{"formula": "a-In–Ga–Zn–O with cation ratio In:Ga:Zn = 2:3:1", "case": "O atom (bonded to 2 Ga and 1 Zn; 3.46 Å from the defect) at interstitial H (charge -1; as a hydroxyl; nearest metals Zn at 2.3 Å, Zn at 2.4 Å, Ga at 2.5 Å, Ga at 2.6 Å and Zn at 2.7 Å)", "xc": "LAK on r2SCAN geometries", "remark": "such values missed their lab check; a learned potential made the glass; metals trap two of the electrons, and in HSE06 such forms are almost never as stable as charge +1", "C_Q(¹⁷O) [MHz]": 5.82}